{"formula": "MgPt2Ga", "sg": "Fm-3m", "xc": "HSE06 hybrid DFT", "computed bandgap [eV]": 0.00}
{"formula": "Co3Ni", "sg": "R-3m", "case": "+3% (0001) biaxial strain, out-of-plane dimension fixed", "xc": "LDA+SOC", "D(E) averaged from about 0.2 eV below to about 0.2 eV above EF [states/eV per atom]": 1.243, "maximum atom-resolved spin moment [Bohr magnetons]": 1.614, "magnitude of the largest atomic orbital magnetic moment [Bohr magnetons]": 0.079}
{"formula": "HfTiSnS6", "sg": "R-3", "case": "ordered R-3 structure with 100% unlike-atom pairs", "xc": "DFT-LDA", "remark": "doubtful: it includes the strain energy of another functional's geometry", "heat of formation [eV atom⁻¹]": -1.24}
{"formula": "Li6Bi2SC4O16", "sg": "Fd-3", "xc": "r2SCAN meta-GGA", "computed bandgap [eV]": 0.00}